Calculated properties

R-3c Cr2O3(0001) on P63mc CuI(0001)A | r2SCAN+rVV10 with HSE06 band edges | valence band discontinuity ΔEv (positive if higher in Cr2O3) -1.26 eV | conduction band discontinuity ΔEc (positive if higher in Cr2O3) 0.695 eV
Tl(0001) on CaF2(110) (fluorite structure) | r2SCAN+rVV10 with HSE06 band edges | n-type SBH 3.73 eV
orthorhombic SrCO3(101)/triclinic HfZrO4(001) [baddeleyite (001)] interface, lattice match 2 | r2SCAN+rVV10 | interface separation energy 1.07 J m-2 | shortest distance across the interface 2.26 angstrom | interface dipole -1.66 eV
cubic Al(100) on orthorhombic Mg2PN3(100) | r2SCAN+rVV10 with HSE06 band edges (remark: this method failed a lab check: a barrier's change between two metals on one substrate) | n-type SBH 2.59 eV | p-type SBH 2.56 eV